{"formula": "In2AlSb3", "sg": "I-4m2", "xc": "PET-MAD-S 1.6+D3(BJ) (machine-learned potential)", "mean κ_lat (T = 300 K) [W/(m K)]": 10.96, "lattice thermal conductivity perpendicular to the c axis at 300 K [W/(m K)]": 12.29, "isotropic average of the lattice thermal conductivity tensor at 300 K in the absence of isotopic disorder [W/(m K)]": 11.02}